Computed values

crystal & system & theory & remark & energy of the transition state relative to the neutral site alone and H2S in the gas [eV] \\
\hline
an O vacancy near the interface of amorphous SiO2 on amorphous InGaZnO4 (model 2) & 5.4 Å into the amorphous SiO2 from interface 1, total charge 0, reaction: Si-Si + H2S → Si-SH + H-Si & RPBE & one path at one site in one model; an end point may not be fully relaxed; more than one step, with one saddle converged; not checked against measurements & 2.86 \\